First-principles data

At the SevenNet-0 (machine-learned potential) level, Ga3Al2As2Sb3 (R3m) shows a C$_{44}$ of 17.34 GPa, a Poisson's ratio (Voigt–Reuss–Hill average) of 0.323, a Vickers hardness H$_V$ from an empirical formula of 2.951 GPa, a speed of sound (longitudinal, polycrystalline) of 3.969 km/s, a transverse elastic wave velocity in the polycrystal of 2.030 km/s and an elastic Debye temperature θ$_D$ of 225.0 K. At the PET-OMat-S+D3(BJ) (machine-learned potential) level, Ca$_4$TeSe$_3$ (R-3m) shows a C$_{44}$ of 41.14 GPa, a Poisson's ratio (Voigt–Reuss–Hill average) of 0.227, a speed of sound (longitudinal, polycrystalline) of 4.747 km/s, a transverse elastic wave velocity in the polycrystal of 2.820 km/s and an elastic Debye temperature θ$_D$ of 310.8 K. According to PET-OMat-S (machine-learned potential), Ru5RhAl6 (P4/mmm) has a C$_{44}$ of 118.7 GPa, a Poisson's ratio (Voigt–Reuss–Hill average) of 0.281, a speed of sound (longitudinal, polycrystalline) of 6.439 km/s, a transverse elastic wave velocity in the polycrystal of 3.551 km/s and an elastic Debye temperature θ$_D$ of 494.2 K. According to GGA-PBEsol, AgAlTe2 (P3m1) has a C$_{44}$ of 10.89 GPa, a Poisson's ratio (Voigt–Reuss–Hill average) of 0.368, a speed of sound (longitudinal, polycrystalline) of 3.587 km/s, a transverse elastic wave velocity in the polycrystal of 1.637 km/s and an elastic Debye temperature θ$_D$ of 185.2 K. At the PET-OMAD-S (machine-learned potential) level, Zn$_2$InGa$_3$O$_8$ (R-3m) shows a C$_{44}$ of 58.19 GPa, a Poisson's ratio (Voigt–Reuss–Hill average) of 0.320, a speed of sound (longitudinal, polycrystalline) of 6.435 km/s, a transverse elastic wave velocity in the polycrystal of 3.313 km/s and an elastic Debye temperature θ$_D$ of 497.3 K. At the PET-MAD-S 1.6+D3(BJ) (machine-learned potential) level, SbScF$_6$ (R-3) (remark: doubtful: it relaxed to a cell whose proportions differ from the given one's by over 8%) shows a C$_{44}$ of 34.36 GPa, a Poisson's ratio (Voigt–Reuss–Hill average) of 0.155, a speed of sound (longitudinal, polycrystalline) of 3.280 km/s, a transverse elastic wave velocity in the polycrystal of 2.095 km/s and an elastic Debye temperature θ$_D$ of 276.5 K. At the PET-MAD-S 1.6 (machine-learned potential) level, MgCd$_5$S$_2$Te$_4$ (P3m1) shows a C$_{44}$ of 10.48 GPa, a Poisson's ratio (Voigt–Reuss–Hill average) of 0.357, a speed of sound (longitudinal, polycrystalline) of 3.438 km/s, a transverse elastic wave velocity in the polycrystal of 1.622 km/s and an elastic Debye temperature θ$_D$ of 172.3 K. At the PET-OMAD-S (machine-learned potential) level, ZrZnAg (I4mm) shows a C$_{44}$ of 71.00 GPa and a Poisson's ratio (Voigt–Reuss–Hill average) of 0.351.